Within HISS, a thin (001)-oriented layer of lead ruthenium bismuth oxide (Pb2RuBiO6) (thickness: approx. 8 Å, indexing: ordered cell, substitution: Ba for outermost Pb) is found to have a calculated band gap of 2.4 eV.
Within DFT (r2SCAN), Fe replacing Al in Ru-Cu-Al compound RuCu3Al8 (space group Pm-3m) (1-in-32 replacement) is found to have a density of states within about 0.4 eV of the Fermi level of 0.382 states/eV per atom, a spin polarisation near the Fermi level of -5.43 %, a net spin moment of the cell of 3.038 μB and a largest spin moment on one atom of 3.144 μB.
Within hybrid DFT (HSE06), Sb replacing Te (site 1 of 2) in HgCd4S3Te2 (space group Cm) (1-in-6 replacement) (remark: doubtful: it includes the strain energy of another functional's geometry) is found to have a substitution energy of 1.7 eV.
Within DFT-PBEsol, P substituting for O (site 1 of 4) in YIrO4 (space group P21/c) (1 in 32) is found to have a substitution energy of 2.9 eV.
UNCl (space group P4/nmm) was studied in PBEsol+SOC, where its net magnetic moment equals 0.5 μB per atom.
Within DFT (r2SCAN), ScPd6Pb2 (space group P-62m) is found to have a bulk modulus of 120 GPa.
In5Ga3P4As4 (space group Cm) was studied in DFT-PBEsol, where its calculated band gap equals 0.2 eV.
Pb replacing In (site 3 of 5) in Sr-Sc-In compound Sr3ScIn12 (space group P4/mmm) (1-in-24 replacement) was studied in hybrid DFT (HSE06), where its density of states within about 0.4 eV of the Fermi level equals 0.428 states/eV per atom.
MnFe3Ni (space group R3m) was studied in DFT-PBEsol (remark: doubtful), where its density of states within about 0.4 eV of the Fermi level equals 1.477 states/eV per atom, its spin polarisation near the Fermi level equals 1.35 % and its largest spin moment on one atom equals 1.334 μB.
Within HSE12s+SOC, a thin (100)-oriented layer of Pd-Au compound Pd4Au5 (~8 Å thick ({110} of the parent cubic lattice), outermost Au replaced by Ag) is found to have a density of states within about 0.2 eV of the Fermi level of 0.372 states/eV per atom.
The (110) surface of Ti-Mn-In compound Ti2MnIn (space group P4/mmm) (d_slab = 8.5 Å) was studied in r2SCAN+rVV10, where its work function equals 4.6 eV.
Within PBEsol+DMFT, iron aluminum fluoride (FeAlF6) (space group P-31c) is found to have a largest lasting moment of a d shell in the paramagnet of 4.814 μB and a largest instantaneous moment of a d shell of 4.831 μB.
Within HSE06+D3(BJ), zirconium tantalum selenide (Zr3TaSe8) (space group R-3m) is found to have a density of states within about 0.4 eV of the Fermi level of 0.265 states/eV per atom.
A neutral missing W atom (next to 6 Se) in W3Se2Te4 (space group P-6m2) (36-atom supercell) was studied in r2SCAN+rVV10, where its mean outward shift of the defect site's first shell of neighbours equals 0.053 Å and its largest shift of a host atom equals 0.101 Å.
Within DFT (r2SCAN), a neutral missing Mn atom in Ti-Mn-Fe compound TiMnFe4 (space group F-43m) (24-atom host supercell, chemical potentials taken from the elemental phases) (remark: doubtful) is found to have a formation energy of 3.9 eV.
Within DFT (r2SCAN), the Ta-Nb-Mn compound TaNb4Mn5 (space group P4/mmm) is found to have a lattice constant a of 3.049 Å, a lattice constant c of 15.26 Å, a density of 9.686 g/cm³, a mean distance to the nearest neighbour of 2.641 Å and a shortest distance between two atoms of 2.639 Å.
Within hybrid DFT (HSE06), the (010) surface of MoPd2Ge3 (space group Pmc21) (9.3 Å film) is found to have a calculated band gap of 0.0 eV.
A neutral missing Cu atom (next to 2 Cu, 3 In and 4 Sn) in Cu-In-Sn compound Cu4In3Sn (space group Pmm2) (32-atom host supercell, chemical potentials taken from the elemental phases) was studied in DFT (LDA) (remark: doubtful: it includes the strain energy of another functional's geometry), where its formation energy equals 0.5 eV.
the Ca-Al compound CaAl4 (space group I4/mmm) was studied in HISS, where its calculated band gap equals 0.0 eV.
Within WC, a thin (001)-oriented layer of Fe-Al compound Fe4Al3 (~10 Å thick ({100} of the parent cubic lattice), outermost Al replaced by Ga) is found to have a density of states within about 0.2 eV of the Fermi level of 0.687 states/eV per atom, a spin polarisation near the Fermi level of -18.17 % and a largest spin moment on one atom of 2.143 μB.
Within HSE12s, a free-standing 2D crystal of yttrium indium iodide (YInI6) is found to have an electron affinity of 4.5 eV.
Within DFT-PBEsol, the Mg-Rh compound MgRh2 (space group P63/mmc) (remark: without LO-TO splitting) is found to have a highest zone-center phonon frequency of 335 cm⁻¹.
the Mn-Ir compound MnIr4 (space group I4/m) was studied in DFT (r2SCAN) (remark: not the ground state), where its density of states within about 0.4 eV of the Fermi level equals 0.799 states/eV per atom, its spin polarisation near the Fermi level equals 28.23 %, its shear modulus (Hill average) equals 182.6 GPa, its Young's modulus (Hill average) equals 454.6 GPa, its elastic constant C11 equals 504.3 GPa and its elastic constant C12 equals 187.6 GPa.
Within DFT-PBEsol, Ir replacing Si in yttrium disilicide (space group P6/mmm) (x_Ir = 3.12%) is found to have a density of states within about 0.4 eV of the Fermi level of 0.474 states/eV per atom.